DFT results

| compound | symmetry | theory | result |
|---|---|---|---|
| Al3 Ga2 In1 Sb6 | No. 156 | PBEsol | VRH shear modulus G 26.98 GPa; Hill-averaged Young's modulus 68.69 GPa; c11 90.25 GPa; c12 33.09 GPa; c13 27.39 GPa; c33 97.78 GPa |
| Al1 B1 Te4 Zn1 | No. 82 | PBEsol | VRH shear modulus G 21.15 GPa; Hill-averaged Young's modulus 54.20 GPa; c11 64.40 GPa; c12 19.31 GPa; c13 37.16 GPa |
| Cs2Rb2TlBr5 | C2 | HSE12s | VRH shear modulus G 5.97 GPa; Hill-averaged Young's modulus 15.36 GPa; highest Gamma-point phonon wavenumber of the calculated cell 89.92 cm⁻¹; ΔE_mix vs. I4 Cs4TlBr5 and I4 Rb4TlBr5 4.569 meV per atom; isotropic Poisson ratio (VRH) 0.286; longitudinal sound velocity vl (polycrystalline) 2.258 km/s |
| N2 O1 Zr2 | No. 139 | WC | VRH shear modulus G 36.23 GPa; Hill-averaged Young's modulus 100.9 GPa; c11 187.8 GPa; c12 134.2 GPa; c13 128.6 GPa |
| I1 K1 Pb1 Se1 | No. 160 | PBEsol | VRH shear modulus G 12.80 GPa; Hill-averaged Young's modulus 32.88 GPa; c11 42.89 GPa; c12 14.52 GPa; c13 18.76 GPa |
| CaTa2O6 | C2/m | PET-MAD-S 1.6 (machine-learned potential) | VRH shear modulus G 52.16 GPa; Hill-averaged Young's modulus 134.0 GPa; highest Gamma-point phonon wavenumber of the calculated cell 845.2 cm⁻¹; isotropic Poisson ratio (VRH) 0.284; longitudinal sound velocity vl (polycrystalline) 5.081 km/s; shear sound speed (polycrystalline) 2.790 km/s |
| Ag1 Mg1 P1 | No. 129 | LDA | VRH shear modulus G 37.00 GPa; Hill-averaged Young's modulus 98.19 GPa; c11 146.3 GPa; c12 48.80 GPa; c13 79.31 GPa; c33 150.7 GPa |
| Cd2SnSiAsSb3 | P1 | PET-OMat-S (machine-learned potential) | VRH shear modulus G 19.63 GPa; Hill-averaged Young's modulus 50.82 GPa; highest Gamma-point phonon wavenumber of the calculated cell 326.2 cm⁻¹; ΔE_mix vs. C2 Cd2Sn2AsSb3 and C2 Cd2Si2AsSb3 1.984 meV per atom; isotropic Poisson ratio (VRH) 0.294; longitudinal sound velocity vl (polycrystalline) 3.579 km/s |
| SbGaSSe2 | R3m | rVV10 | VRH shear modulus G 14.88 GPa; Hill-averaged Young's modulus 39.18 GPa; c11 73.73 GPa; c12 27.51 GPa; c13 19.16 GPa |
| C2 Ti2 W1 | No. 160 | PET-OMat-S (machine-learned potential) | VRH shear modulus G 129.4 GPa; Hill-averaged Young's modulus 326.4 GPa; c11 435.3 GPa; c12 117.1 GPa; c13 134.5 GPa; c33 403.5 GPa |
| Ag1 Bi1 Rb2 | No. 63 | PET-OMat-S (machine-learned potential) | VRH shear modulus G 6.09 GPa; Hill-averaged Young's modulus 15.70 GPa; isotropic Poisson ratio (VRH) 0.289; longitudinal sound velocity vl (polycrystalline) 2.055 km/s; shear sound speed (polycrystalline) 1.120 km/s; θD from elastic constants 107.3 K |
| Y2Fe4SnSi3 | Amm2 | PET-OMat-S (machine-learned potential) | VRH shear modulus G 41.08 GPa; Hill-averaged Young's modulus 109.8 GPa; isotropic Poisson ratio (VRH) 0.336; longitudinal sound velocity vl (polycrystalline) 5.179 km/s; shear sound speed (polycrystalline) 2.573 km/s; θD from elastic constants 340.0 K |
| Cl6 Cu2 Ge1 | No. 148 | LDA | VRH shear modulus G 15.23 GPa; Hill-averaged Young's modulus 39.51 GPa; c11 78.25 GPa; c12 38.92 GPa; c13 11.97 GPa |
| Au1 Li1 Tl1 Y1 | No. 216 | vdW-DF | VRH shear modulus G 26.85 GPa; Hill-averaged Young's modulus 70.73 GPa; c11 81.77 GPa; c12 55.82 GPa; c44 43.50 GPa; isotropic Poisson ratio (VRH) 0.317 |
| Al1 Y2 Zn1 | No. 38 | PET-MAD-S 1.6 (machine-learned potential) | VRH shear modulus G 26.39 GPa; Hill-averaged Young's modulus 67.90 GPa; isotropic Poisson ratio (VRH) 0.287; longitudinal sound velocity vl (polycrystalline) 4.376 km/s; shear sound speed (polycrystalline) 2.393 km/s; θD from elastic constants 274.1 K |
| Al3 N1 P2 | No. 44 | PET-OMAD-S (machine-learned potential) | VRH shear modulus G 53.12 GPa; Hill-averaged Young's modulus 136.5 GPa; isotropic Poisson ratio (VRH) 0.284; HV (empirical estimate) 8.021 GPa; longitudinal sound velocity vl (polycrystalline) 8.171 km/s; shear sound speed (polycrystalline) 4.484 km/s |